{"compound": "Sc2Hf3N4", "space_group": "P-3m1", "system": "substitutional Bi impurity at the Hf site (BiHf) (3-fold site), 1 in 12", "method": "r²SCAN+SOC", "remark": "doubtful: it includes the strain energy of another functional's geometry", "substitution energy E_sub [eV]": 3.1}
{"compound": "SrAl4O7 (strontium dialuminate)", "space_group": "C2/c", "system": "substitutional Sb impurity at the Al site (SbAl) (site 2 of 2), 1 in 16", "method": "DFT-PBEsol", "computed largest Eg near the Fermi energy [eV]": 3.191, "computed energy gap between occupied and unoccupied states [eV]": 3.191, "measured": "SrAl4O7 (C2/c): optical gap 5.11 eV (powder, doped with 15% Dy3+, combustion synthesis, UV absorption)"}